Calculations on the Al_Sn defect (site 3 of 3) in Sn3Ge4Te7 (space group Cm) (1 in 12) with PBEsol yield a calculated energy gap between occupied and unoccupied states of 0.000 eV.
With HSE06, we obtain for the Pb_V defect in paramontroseite vanadium(IV) oxide (1 in 8) a DOS within ~0.4 eV of E_F of 0.003 states/eV per atom, a net spin magnetic moment per cell of 5 μ_B and a largest local spin magnetic moment μ_spin of 0.842 μ_B.